Simulation summary

B3LYP-D4/C-PCM with no outer waters run on [TiO(C6H5O3)(OH)3]2- (solvent: water), distorted octahedral, singlet, ligand bound by 1 carbonyl O and 1 phenolic O; ligand, in any protonation state: maltolate finished: Ti–O(phenolic) bond length = 2.088 Å, bond length from Ti to the ligand's carbonyl O = 2.600 Å, titanium–oxo bond distance = 1.691 Å, shortest Ti–OH bond length = 1.980 Å, length of the longest titanium–hydroxide bond = 1.992 Å
B3LYP-D4/C-PCM with no outer waters run on [TiO(C6H5O)(OH)3]2- (solvent: water), distorted square pyramidal, singlet, ligand bound by 1 phenolic O; ligand, in any protonation state: phenolate finished: Ti–O(phenolic) bond length = 2.033 Å, titanium–oxo bond distance = 1.694 Å, shortest Ti–OH bond length = 1.968 Å, length of the longest titanium–hydroxide bond = 1.976 Å